{"compound": "Ir(111) (clean surface)", "system": "ordered monolayer of the phosphonic acid C7H9O3P (R-PO(OH)2 → RPO3H* + ½ H2, R = benzyl)", "method": "BEEF-vdW on rev-vdW-DF2 geometries", "remark": "this kind of calculation missed its lab check", "packing density with the lowest energy per molecule (out of 3.93, 4.49 and 5.24) [molecules/nm²]": 3.93}
{"compound": "pristine RuAl(110)", "system": "ordered monolayer of the carboxylic acid C11H5F17O2 (R-COOH → RCOO* + ½ H2, R = 1H,1H,2H,2H-perfluorodecyl)", "method": "optB88-vdW on rev-vdW-DF2 geometries", "remark": "this kind of calculation missed its lab check; r2SCAN+rVV10's magnetism here may be an artefact", "packing density with the lowest energy per molecule (out of 2.28, 2.66 and 3.19) [molecules/nm²]": 2.66}
{"compound": "Ag(111) (clean surface)", "system": "ordered monolayer of the carboxylic acid C7H6O2 (R-COOH → RCOO* + ½ H2, R = phenyl)", "method": "r2SCAN+rVV10 on rev-vdW-DF2 geometries", "remark": "this kind of calculation missed its lab check", "packing density with the lowest energy per molecule (out of 3.47, 3.97 and 4.63) [molecules/nm²]": 4.63}
{"compound": "bare rutile TiO2(110)", "system": "ordered monolayer of the alcohol C4H10O (R-OH → RO* + H*, R = butyl, H* on a surface anion)", "method": "BEEF-vdW on rev-vdW-DF2 geometries", "remark": "this kind of calculation missed its lab check; sensitive to the slab's thickness; at one density or more, not every molecule is bonded to the surface; at one density or more, protons moved, so the layer isn't quite the equation's product", "packing density with the lowest energy per molecule (out of 2.61, 3.49 and 5.23) [molecules/nm²]": 3.49}
{"compound": "Cu(110) (clean surface)", "system": "ordered monolayer of the phosphonic acid C10H6F17O3P (R-PO(OH)2 → RPO3H* + ½ H2, R = 1H,1H,2H,2H-perfluorodecyl)", "method": "BEEF-vdW on rev-vdW-DF2 geometries", "remark": "this kind of calculation missed its lab check", "packing density with the lowest energy per molecule (out of 2.79, 3.19 and 3.72) [molecules/nm²]": 3.72}
{"compound": "pristine NiAl(110)", "system": "ordered monolayer of the amine C4H11N (R-NH2 → RNH2*, R = butyl)", "method": "r2SCAN+rVV10 on rev-vdW-DF2 geometries", "remark": "this kind of calculation missed its lab check", "packing density with the lowest energy per molecule (out of 3.46 and 4.33) [molecules/nm²]": 3.46}
{"compound": "Ru(0001) (clean surface)", "system": "ordered monolayer of the alkyne C12H5F17 (R-C≡CH → RCC* + ½ H2, R = 1H,1H,2H,2H-perfluorodecyl)", "method": "BEEF-vdW on rev-vdW-DF2 geometries", "remark": "this kind of calculation missed its lab check", "packing density with the lowest energy per molecule (out of 2.27, 2.65 and 3.17) [molecules/nm²]": 3.17}
{"compound": "clean α-Al2O3(1-102) surface", "system": "ordered monolayer of the carboxylic acid C7H6O2 (R-COOH → RCOO* + H*, R = phenyl, H* on a surface anion)", "method": "rev-vdW-DF2", "remark": "this kind of calculation missed its lab check", "packing density with the lowest energy per molecule (out of 2.74 and 4.11) [molecules/nm²]": 4.11}
{"compound": "pristine GaN(10-10)", "system": "ordered monolayer of the phosphonic acid C10H6F17O3P (R-PO(OH)2 → RPO3H* + H*, R = 1H,1H,2H,2H-perfluorodecyl, H* on a surface anion)", "method": "r2SCAN+rVV10 on rev-vdW-DF2 geometries", "remark": "this kind of calculation missed its lab check; at one density or more, protons moved, so the layer isn't quite the equation's product", "packing density with the lowest energy per molecule (out of 2.03, 2.43 and 3.04) [molecules/nm²]": 3.04}
{"compound": "bare rutile SnO2(110)", "system": "ordered monolayer of the amine C8H19N (R-NH2 → RNH2*, R = octyl)", "method": "rev-vdW-DF2", "remark": "this kind of calculation missed its lab check; sensitive to the slab's thickness; at one density or more, not every molecule is bonded to the surface", "packing density with the lowest energy per molecule (out of 2.33, 3.11 and 4.66) [molecules/nm²]": 2.33}
{"compound": "4H-SiC (0001) bearing a single OH on each uppermost Si atom", "system": "ordered monolayer of the silanetriol C7H10O3Si (O-H* + R-Si(OH)3 → O-Si(OH)2R* + H2O, R = benzyl)", "method": "BEEF-vdW on rev-vdW-DF2 geometries", "remark": "this kind of calculation missed its lab check; on the hexagonally stacked one of this polytype's two terraces; the silanes aren't cross-linked", "packing density with the lowest energy per molecule (out of 3.49, 4.07 and 4.88) [molecules/nm²]": 3.49}
{"compound": "bare Co(0001)", "system": "ordered monolayer of the carboxylic acid C7H5F9O2 (R-COOH → RCOO* + ½ H2, R = 1H,1H,2H,2H-perfluorohexyl)", "method": "BEEF-vdW on rev-vdW-DF2 geometries", "remark": "this kind of calculation missed its lab check", "packing density with the lowest energy per molecule (out of 2.72, 3.17 and 3.81) [molecules/nm²]": 3.17}
{"compound": "Pt(111) (clean surface)", "system": "ordered monolayer of the phosphonic acid C12H11O3P (R-PO(OH)2 → RPO3H* + ½ H2, R = biphenyl-4-yl)", "method": "optB88-vdW on rev-vdW-DF2 geometries", "remark": "this kind of calculation missed its lab check; at one density or more, includes a rearrangement of the surface", "packing density with the lowest energy per molecule (out of 3.75, 4.28 and 5) [molecules/nm²]": 3.75}
{"compound": "Nb(110) (clean surface)", "system": "ordered monolayer of the phosphonic acid C8H19O3P (R-PO(OH)2 → RPO3H* + ½ H2, R = octyl)", "method": "BEEF-vdW on rev-vdW-DF2 geometries", "remark": "this kind of calculation missed its lab check", "packing density with the lowest energy per molecule (out of 3.72, 4.34 and 5.21) [molecules/nm²]": 3.72}
{"compound": "pristine (10-10) surface of wurtzite ZnO", "system": "ordered monolayer of the amine C12H27N (R-NH2 → RNH2*, R = dodecyl)", "method": "optB88-vdW on rev-vdW-DF2 geometries", "remark": "this kind of calculation missed its lab check", "packing density with the lowest energy per molecule (out of 2.98, 3.98 and 4.47) [molecules/nm²]": 2.98}
{"compound": "hydroxylated monoclinic HfO2(-111), with 2.3 terminal OH and 2.3 bridging OH per nm²", "system": "ordered monolayer of the silanetriol C18H40O3Si (O-H* + R-Si(OH)3 → O-Si(OH)2R* + H2O, R = octadecyl)", "method": "BEEF-vdW on rev-vdW-DF2 geometries", "remark": "this kind of calculation missed its lab check; the silanes aren't cross-linked; at one density or more, protons moved, so the layer isn't quite the equation's product; at one density or more, includes a rearrangement of the surface", "packing density with the lowest energy per molecule (out of 2.29 and 4.58) [molecules/nm²]": 2.29}
{"compound": "pristine RuO2(110)", "system": "ordered monolayer of the carboxylic acid C19H38O2 (R-COOH → RCOO* + H*, R = octadecyl, H* on a surface anion)", "method": "rev-vdW-DF2", "remark": "this kind of calculation missed its lab check; r2SCAN+rVV10's magnetism here may be an artefact; at one density or more, not every molecule is bonded to the surface; at one density or more, protons moved, so the layer isn't quite the equation's product; at one density or more, without spin, though the layer may be magnetic", "packing density with the lowest energy per molecule (out of 2.55, 3.4 and 5.1) [molecules/nm²]": 2.55}
{"compound": "bare Ni(111)", "system": "ordered monolayer of the amine C4H11N (R-NH2 → RNH2*, R = butyl)", "method": "rev-vdW-DF2", "remark": "this kind of calculation missed its lab check", "packing density with the lowest energy per molecule (out of 3.85, 4.81 and 5.5) [molecules/nm²]": 3.85}
{"compound": "bare rutile GeO2(110)", "system": "ordered monolayer of the thiol C4H10S (R-SH → RS* + H*, R = butyl, H* on a surface anion)", "method": "BEEF-vdW on rev-vdW-DF2 geometries", "remark": "this kind of calculation missed its lab check; sensitive to the slab's thickness; at one density or more, not every molecule is bonded to the surface; at one density or more, protons moved, so the layer isn't quite the equation's product", "packing density with the lowest energy per molecule (out of 2.8, 3.74 and 4.2) [molecules/nm²]": 2.80}
{"compound": "pristine TiC(100)", "system": "ordered monolayer of the amine C4H11N (R-NH2 → RNH2*, R = butyl)", "method": "rev-vdW-DF2", "remark": "this kind of calculation missed its lab check", "packing density with the lowest energy per molecule (out of 3.57, 4.29 and 5.36) [molecules/nm²]": 3.57}
{"compound": "Re(0001) (clean surface)", "system": "ordered monolayer of the carboxylic acid C19H38O2 (R-COOH → RCOO* + ½ H2, R = octadecyl)", "method": "rev-vdW-DF2", "remark": "this kind of calculation missed its lab check", "packing density with the lowest energy per molecule (out of 3.81, 4.36 and 5.08) [molecules/nm²]": 4.36}
{"compound": "pristine TiN(100)", "system": "ordered monolayer of the carboxylic acid C12H22O2 (R-COOH → RCOO* + ½ H2, R = undec-10-enyl)", "method": "r2SCAN+rVV10 on rev-vdW-DF2 geometries", "remark": "this kind of calculation missed its lab check", "packing density with the lowest energy per molecule (out of 3.2, 3.74 and 4.48) [molecules/nm²]": 4.48}
{"compound": "bare monoclinic ZrO2(-111)", "system": "ordered monolayer of the thiol C6HF5S (R-SH → RS* + H*, R = pentafluorophenyl, H* on a surface anion)", "method": "r2SCAN+rVV10 on rev-vdW-DF2 geometries", "remark": "this kind of calculation missed its lab check", "packing density with the lowest energy per molecule (out of 2.25 and 3.38) [molecules/nm²]": 2.25}
{"compound": "bare tetragonal SrTiO3(001), TiO2-ended", "system": "ordered monolayer of the carboxylic acid C13H26O2 (R-COOH → RCOO* + H*, R = dodecyl, H* on a surface anion)", "method": "rev-vdW-DF2", "remark": "this kind of calculation missed its lab check", "packing density with the lowest energy per molecule (out of 3.3 and 4.95) [molecules/nm²]": 3.30}